First-principles data

compound & system & functional & remark & result \\
\hline
Cl occupying Co sites at the coincidence-lattice interface of CoAl(110) against Si-terminated SiC(111) of the 3C polytype & 0.90 nm² of interface per solute atom, surface cell ratio 8:11, relative rotation 12.4°, residual SiC strain 3.1% / -3.3% & r2SCAN & this method missed its lab check; an idealized interface, with no sites tried inside the SiC; may not be fully relaxed; the host has moments that may be an artifact; the interface was relaxed in a higher electronic state; includes a transfer of charge that parted faces wouldn't have & Rice-Wang change in the work of separation per solute atom (negative if embrittling) (solute on the SiC fracture surface) -3.29 eV; change in the work of separation per area (solute on the SiC fracture surface) -0.58 J/m² \\
N solute at the Σ19 (116)/[1$\bar{1}$0] symmetrical tilt grain boundary of bcc Mo & one solute per 0.61 nm² of boundary area & r2SCAN & only its sign was checked against measurements & Rice-Wang change in the work of separation per solute atom (negative if embrittling) (solute left where the cleavage finds it) -0.48 eV; change in the work of separation per area (solute left where the cleavage finds it) -0.13 J/m² \\
B at the Σ5 (310)[001] symmetric tilt grain boundary in fcc Ir & one solute atom per 0.94 nm² & RPBE & only its sign in r2SCAN was checked against measurements & Rice-Wang change in the work of separation per solute atom (negative if embrittling) (solute left where the cleavage finds it) -0.18 eV \\
S at the Σ5 (001) twist GB in fcc Cu & one solute per 0.64 nm² of boundary area & RPBE & only its sign in r2SCAN was checked against measurements & Rice-Wang change in the work of separation per solute atom (negative if embrittling) (solute at its most stable site on either fracture surface) -1.93 eV \\
Ti at the coincidence boundary between Ru (0001) and TiN (001) & 1.01 nm² of interface per solute atom, surface cell ratio 16:11, relative rotation 4.3°, residual TiN strain 3.1% / -0.2% & r2SCAN & this method missed its lab check; an idealized interface, with no sites tried inside the TiN & Rice-Wang change in the work of separation per solute atom (negative if embrittling) (solute on the Ru fracture surface) 0.13 eV; change in the work of separation per area (solute on the Ru fracture surface) 0.02 J/m² \\
P at the hcp Ru (21$\bar{3}$1) twin grain boundary & one solute per 0.93 nm² of boundary area & RPBE & only its sign in r2SCAN was checked against measurements & Rice-Wang change in the work of separation per solute atom (negative if embrittling) (solute left where the cleavage finds it) -1.11 eV \\
nitrogen at the coherent interface between Rh(111) and Ru(0001) & 1 solute per 0.75 nm², 1:1 surface unit cell match, twist angle 0°, Ru strain -0.6% and -0.6% & PBEsol & the same calculation in r2SCAN missed its lab check; an idealized interface, with no sites tried inside the Ru; the conductor would break within itself first & Rice-Wang change in the work of separation per solute atom (negative if embrittling) (solute on the Ru fracture surface) -2.75 eV \\
nitrogen segregated at the Ir(111)∥Ti(0001) coincidence interface & 1 solute per 1.02 nm², 16:13 surface unit cell match, twist angle 13.9°, Ti strain 2.7% and 2.7% & PBEsol & the same calculation in r2SCAN missed its lab check; an idealized interface, with no sites tried inside the Ti; the interface's composition is only metastable; a lower structure may exist; the conductor would break within itself first & Rice-Wang change in the work of separation per solute atom (negative if embrittling) (solute on the Ir fracture surface) 1.73 eV \\
interstitial N at the coincidence interface of tetragonal MoSi2(110) with bcc Ta(110) & 1 solute per 1.06 nm², 3:7 surface unit cell match, twist angle 24.7°, Ta strain 1.4% and -3.1% & RPBE & the same calculation in r2SCAN missed its lab check; an idealized interface, with no sites tried inside the Ta; the conductor would break within itself first & Rice-Wang change in the work of separation per solute atom (negative if embrittling) (solute on the MoSi2 fracture surface) 0.67 eV \\
interfacial Pd in the Cu(111)/SiO$_{2}$(0001) coincidence interface (crystalline SiO$_{2}$, α-quartz structure, O-terminated) & 0.66 nm² of interface per solute atom, surface cell ratio 4:1, relative rotation 0°, residual SiO$_{2}$ strain 2.8% / 2.8% & r2SCAN & this method missed its lab check; an idealized interface, with no sites tried inside the SiO2; the fracture surfaces are metastable; the conductor would break within itself first; the bare oxygen-rich face may have a lower form & Rice-Wang change in the work of separation per solute atom (negative if embrittling) (solute on the Cu fracture surface) -0.23 eV; change in the work of separation per area (solute on the Cu fracture surface) -0.06 J/m² \\
S at the Mo(110)/TiN(111) coincidence interface with Ti-terminated TiN & 0.98 nm² of interface per solute atom, surface cell ratio 14:13, relative rotation 0.8°, residual TiN strain 0.2% / -2.7% & PBEsol & the same calculation in r2SCAN missed its lab check; an idealized interface, with no sites tried inside the TiN & Rice-Wang change in the work of separation per solute atom (negative if embrittling) (solute on the TiN fracture surface) -3.30 eV \\
P substituting for Ru at the metastable form of the coincidence interface of RuAl(110) with O-terminated α-quartz SiO2(0001) & 1.26 nm² of interface per solute atom, surface cell ratio 10:6, relative rotation 0°, residual SiO$_{2}$ strain 1.1% / -1% & RPBE & the same calculation in r2SCAN missed its lab check; an idealized interface, with no sites tried inside the SiO2; the partner has distorted; the clean interface may be only metastable; the host has moments that may be an artifact; the interface was relaxed in a higher electronic state; the conductor would break within itself first; the fracture surfaces are metastable; the bare oxygen-rich face may have a lower form & Rice-Wang change in the work of separation per solute atom (negative if embrittling) (solute on the RuAl fracture surface) 0.02 eV \\
Mn at the coincidence boundary between Mo (110) and 3C-SiC (111) terminated by Si & 0.84 nm² of interface per solute atom, surface cell ratio 6:5, relative rotation 19.5°, residual SiC strain 2.3% / 0.2% & PBEsol & the same calculation in r2SCAN missed its lab check; an idealized interface, with no sites tried inside the SiC; includes a transfer of charge that parted faces wouldn't have & Rice-Wang change in the work of separation per solute atom (negative if embrittling) (solute on the SiC fracture surface) 0.02 eV \\
Cl substituting for Ni at the coincidence interface of NiAl(110) with bcc Ta(110) & 1 solute per 0.70 nm², 2:3 surface unit cell match, twist angle 0°, Ta strain 0.1% and 0.1% & PBEsol & the same calculation in r2SCAN missed its lab check; an idealized interface, with no sites tried inside the Ta; the conductor would break within itself first & Rice-Wang change in the work of separation per solute atom (negative if embrittling) (solute on the Ta fracture surface) -3.68 eV \\
W-doped Σ3 (111)[1$\bar{1}$0] symmetric tilt grain boundary of fcc Rh & one solute per 0.75 nm² of boundary area & PBEsol & only its sign in r2SCAN was checked against measurements & Rice-Wang change in the work of separation per solute atom (negative if embrittling) (solute at its most stable site on either fracture surface) -0.29 eV \\
Cu substituting for Sc at the coincidence interface of Al3Sc(111) with O-terminated α-quartz SiO2(0001) & one solute atom per 0.87 nm², matched at 3:4 surface cells, rotated by 30°, SiO2 strained by 1.7% and 1.7% & r2SCAN & this method missed its lab check; an idealized interface, with no sites tried inside the SiO2; the partner has distorted; a lower structure may exist; the conductor would break within itself first; the fracture surfaces are metastable; the bare oxygen-rich face may have a lower form & Rice-Wang change in the work of separation per solute atom (negative if embrittling) (solute on the Al3Sc fracture surface) -0.78 eV; change in the work of separation per area (solute on the Al3Sc fracture surface) -0.14 J/m² \\
NiAl (CsCl prototype), Σ3 (112)[1$\bar{1}$0] symmetric tilt GB, O interstitial & one solute per 0.80 nm² of boundary area & RPBE & not checked against measurements & Rice-Wang change in the work of separation per solute atom (negative if embrittling) (solute at its most stable site on either fracture surface) -1.81 eV \\
S substituting for Al at the coincidence interface of Al$_{3}$Sc(111) with Ti-terminated TiN(111) & 0.87 nm² of interface per solute atom, surface cell ratio 1:4, relative rotation 0°, residual TiN strain -3.4% / -3.4% & RPBE & the same calculation in r2SCAN missed its lab check; an idealized interface, with no sites tried inside the TiN; the conductor would break within itself first & Rice-Wang change in the work of separation per solute atom (negative if embrittling) (solute on the Al3Sc fracture surface) -0.95 eV \\
S in place of Sc at the Σ = 3 (112) symmetric tilt grain boundary (tilt axis [1$\bar{1}$0]) in L1_2 Al$_{3}$Sc & one solute per 1.64 nm² of boundary area & r2SCAN & not checked against measurements; the host has moments that may be an artifact; the cut leaves faces that lie above the crystal's plain ones & Rice-Wang change in the work of separation per solute atom (negative if embrittling) (solute at its most stable site on either fracture surface) -1.78 eV; change in the work of separation per area (solute at its most stable site on either fracture surface) -0.17 J/m²; free-surface segregation energy from a substitutional site in bulk Al3Sc (negative if bound) (solute at its most stable site on either fracture surface) -3.76 eV \\
Ti at the Cu(111)/TiN(111) coincidence interface with N-terminated TiN & 0.66 nm² of interface per solute atom, surface cell ratio 4:3, relative rotation 30°, residual TiN strain -2.4% / -2.4% & RPBE & the same calculation in r2SCAN missed its lab check; an idealized interface, with no sites tried inside the TiN; the two sides sheared, so it depends on the coverage & Rice-Wang change in the work of separation per solute atom (negative if embrittling) (solute on the TiN fracture surface) -0.77 eV \\
t-WSi$_{2}$(110)/Si-terminated 3C-SiC(111) coincidence interface containing interstitial C & 0.71 nm² of interface per solute atom, surface cell ratio 4:9, relative rotation 0.2°, residual SiC strain -1.7% / -2.5% & PBEsol & the same calculation in r2SCAN missed its lab check; an idealized interface, with no sites tried inside the SiC & Rice-Wang change in the work of separation per solute atom (negative if embrittling) (solute on the WSi2 fracture surface) -0.21 eV \\
solute W at the Mo(110)/bcc-Ta(110) CSL heterointerface & 1 solute per 0.63 nm², 9:8 surface unit cell match, twist angle 19.5°, Ta strain 1.1% and 1.1% & r2SCAN & this method missed its lab check; an idealized interface, with no sites tried inside the Ta; an atom of the conductor has entered the other material & Rice-Wang change in the work of separation per solute atom (negative if embrittling) (solute on the Ta fracture surface) 1.88 eV; change in the work of separation per area (solute on the Ta fracture surface) 0.48 J/m² \\
F interstitial located at the Sigma 5 (210)[001] symmetric tilt boundary in fluorite NiSi$_{2}$ & one solute per 1.30 nm² of boundary area & PBEsol & not checked against measurements; the cut leaves faces that lie above the crystal's plain ones & Rice-Wang change in the work of separation per solute atom (negative if embrittling) (solute left where the cleavage finds it) -1.62 eV \\
interstitial C at the coincidence interface of C54 TiSi2(001) with Si-terminated 3C-SiC(111) & solute coverage of one atom per 0.59 nm², surface unit cells matched 3:7, relative rotation 10.7°, 1.6% and 1% strain on SiC, a < b < c setting & RPBE & the same calculation in r2SCAN missed its lab check; an idealized interface, with no sites tried inside the SiC; includes a transfer of charge that parted faces wouldn't have & Rice-Wang change in the work of separation per solute atom (negative if embrittling) (solute on the SiC fracture surface) 0.42 eV \\
Sn substituting for Ru at the Σ5 (310)[001] symmetric tilt grain boundary in RuAl with the CsCl structure & one solute per 0.84 nm² of boundary area & PBEsol & not checked against measurements & Rice-Wang change in the work of separation per solute atom (negative if embrittling) (solute at its most stable site on either fracture surface) -2.57 eV \\
B-segregated Ru(0001)/TaN(0001) coincidence interface, with TaN in the WC prototype and Ta-terminated & 1.01 nm² of interface per solute atom, surface cell ratio 16:13, relative rotation 13.9°, residual TaN strain 2.2% / 2.2% & PBEsol & the same calculation in r2SCAN missed its lab check; an idealized interface, with no sites tried inside the TaN; the conductor would break within itself first & Rice-Wang change in the work of separation per solute atom (negative if embrittling) (solute on the Ru fracture surface) 0.57 eV \\
CuAl$_{2}$ (θ phase) (211) twin boundary with Sn on Al sites & one solute per 0.74 nm² of boundary area & r2SCAN & not checked against measurements & Rice-Wang change in the work of separation per solute atom (negative if embrittling) (solute at its most stable site on either fracture surface) -0.85 eV; change in the work of separation per area (solute at its most stable site on either fracture surface) -0.18 J/m²; free-surface segregation energy from a substitutional site in bulk CuAl2 (negative if bound) (solute at its most stable site on either fracture surface) -0.97 eV \\
Th at the Ir(111)/TiN(111) coincidence interface with N-terminated TiN & 1.02 nm² of interface per solute atom, surface cell ratio 16:13, relative rotation 13.9°, residual TiN strain 0.8% / 0.8% & RPBE & the same calculation in r2SCAN missed its lab check; an idealized interface, with no sites tried inside the TiN & Rice-Wang change in the work of separation per solute atom (negative if embrittling) (solute on the Ir fracture surface) -0.01 eV \\
Si substituting for Sc at the coincidence interface of Al3Sc(111) with Ta-terminated WC-type TaN(0001) & one solute atom per 0.87 nm², matched at 1:4 surface cells, rotated by 0°, TaN strained by -1.6% and -1.6% & r2SCAN & this method missed its lab check; an idealized interface, with no sites tried inside the TaN; the host has moments that may be an artifact; the conductor would break within itself first & Rice-Wang change in the work of separation per solute atom (negative if embrittling) (solute on the TaN fracture surface) -0.44 eV; change in the work of separation per area (solute on the TaN fracture surface) -0.08 J/m² \\
Ni impurity at the Sigma 3 (111) symmetric tilt boundary about [1$\bar{1}$0] in bcc W & one solute per 0.70 nm² of boundary area & RPBE & only its sign in r2SCAN was checked against measurements & Rice-Wang change in the work of separation per solute atom (negative if embrittling) (solute at its most stable site on either fracture surface) -0.02 eV \\
hydrogen at the coherent interface between Ir(111) and Ru(0001) & 1 solute per 0.77 nm², 1:1 surface unit cell match, twist angle 0°, Ru strain 0.5% and 0.5% & PBEsol & the same calculation in r2SCAN missed its lab check; an idealized interface, with no sites tried inside the Ru; the conductor would break within itself first & Rice-Wang change in the work of separation per solute atom (negative if embrittling) (solute on the Ru fracture surface) -1.29 eV \\
interstitial F at the metastable form of the coincidence interface of Al-terminated θ-CuAl2(001) with Ta-terminated WC-type TaN(0001) & 1.08 nm² of interface per solute atom, surface cell ratio 3:15, relative rotation 15°, residual TaN strain 0.1% / -3.7% & PBEsol & the same calculation in r2SCAN missed its lab check; an idealized interface, with no sites tried inside the TaN; the clean interface may be only metastable; the conductor would break within itself first; the fracture surfaces are metastable & Rice-Wang change in the work of separation per solute atom (negative if embrittling) (solute on the CuAl2 fracture surface) -0.92 eV \\